Within rSCAN, MgSi3 (P-6m2) (remark: doubtful) is found to have an average electron speed at the Fermi level of 11.44 10⁵ m/s.
LiGa3 (Pm-3m) (on the lattice of LuGa3) was studied in r²SCAN (remark: doubtful), where its average electron speed at the Fermi level equals 12.18 10⁵ m/s.
Experiment gives unstrained NdSe (cubic, Fm-3m) an ordered moment of 1.57 μB (for Nd, 4.2 K). Within DFT-LDA, NdSe (Fm-3m) (on the lattice of NdTe) is found to have an average electron speed at the Fermi level of 0.595 10⁵ m/s, a spin polarization P close to the Fermi level of 94.65 % and a highest spin magnetic moment among all atomic sites of 3.958 Bohr magnetons.
Within SCAN, TaCo2Ag (Fm-3m) is found to have an average electron speed at the Fermi level of 3.078 10⁵ m/s.
CdNiO2 (R-3m) was studied in DFT-LDA, where its average electron speed at the Fermi level equals 2.000 10⁵ m/s and its highest spin magnetic moment among all atomic sites equals 1.476 Bohr magnetons.
Within DFT-LDA, AuInSSe (P3m1) is found to have an average electron speed at the Fermi level of 3.919 10⁵ m/s.
LaGaGe (P-6m2) was studied in WC, where its average electron speed at the Fermi level equals 4.358 10⁵ m/s.
Within GGA-PBEsol, CdZnSe2 (R-3m) is found to have an average electron speed at the Fermi level of 4.248 10⁵ m/s.